First-principles data

ST12 germanium, substitutional W dopant (W_Ge) (site 1 of 2), 1 out of 48
functional: HSE06 hybrid DFT
remark: doubtful
energy of substitution: 3.66 eV

YNiB₄ (I4/mmm, tetragonal), substitutional C on the B site (C_B) (3-fold site), 1 out of 16
functional: r2SCAN+rVV10
energy of substitution: 0.86 eV

Mn₂ZnC (P6₃/mmc, hexagonal)
functional: rMS-RPBEl
electronic density of states near the Fermi level (within about 0.4 eV): 0.437 states/eV per atom
spin polarization ratio near the Fermi energy: -38.96 %
maximum atom-resolved spin moment: 2.546 Bohr magnetons

LiRhF₆ (R3̄, rhombohedral), substitutional Ir on the Rh site (Ir_Rh), 1 out of 4
functional: r2SCAN meta-GGA
remark: doubtful: the cells may differ in a second way, such as a distortion that only some of them made, so their differences needn't come from the stated change
electronic density of states near the Fermi level (within about 0.4 eV): 0.423 states/eV per atom

Ga3AlP3As (Pmm2), neutral Ga vacancy (site 3 of 3), 32-atom cell
functional: SCAN+rVV10
remark: doubtful: the moment doesn't fit the electron count, so bands are partly filled on this k-mesh
net spin magnetization integrated over the cell: 1.873 Bohr magnetons
maximum atom-resolved spin moment: 0.294 Bohr magnetons

HfZrCGe (P6̄m2, hexagonal), neutral Zr vacancy (V_Zr), 32-atom host supercell
functional: r2SCAN meta-GGA
average outward displacement of the defect's nearest neighbors: 0.105 Å
displacement d_max of the most displaced host atom: 0.125 Å

CdZnO₂(100) (Pna2₁, orthorhombic), 5.9 Å thick
functional: r2SCAN+rVV10
specific surface energy: 1.07 J/m2

Ni2Cu7 (P-31m), neutral Cu vacancy (next to 10 Cu and 2 Ni), 27-atom cell
functional: HSE06 hybrid DFT
electronic density of states near the Fermi level (within about 0.4 eV): 0.337 states/eV per atom

Co₂AlGe (Fm3̄m, cubic), substitutional Ga on the Al site (Ga_Al), 1 out of 8
functional: HSE06 hybrid DFT
electronic density of states near the Fermi level (within about 0.4 eV): 0.228 states/eV per atom
spin polarization ratio near the Fermi energy: 4.49 %
net spin magnetization integrated over the cell: 13.22 Bohr magnetons
maximum atom-resolved spin moment: 1.027 Bohr magnetons

β-TaNO(110), 7.0 Å thick
functional: GGA-PBEsol
E_vac − E_VBM: 5.43 eV

Sc4PdNi2Ag (R-3m)
functional: HSE06 hybrid DFT
electronic density of states near the Fermi level (within about 0.4 eV): 0.531 states/eV per atom

In2Ga2SSe3 (P3m1)
functional: HSE06+D3(BJ)
calculated max. energy gap near EF: 1.495 eV
calculated E_gap (HOMO-LUMO): 1.495 eV